Simulation summary

| Compound | Symmetry | Case | Theory | Result | lab value |
|---|---|---|---|---|---|
| MnFeCo2 | Fm-3m | (110) surface | r2SCAN | vacuum work function 4.71 eV | - |
| Sn4P3 | R-3m, no. 166 | - | r²SCAN+rVV10 | crystallographic density D_x 5.87 g/cm^3; energy relative to competing phases 7 meV atom⁻¹; cohesive energy E_c 3.55 eV per atom; Fermi-level density of states 0.23 per eV per atom | density = 5.87 g/cm³ (As3Sn4 type, X-ray diffraction) |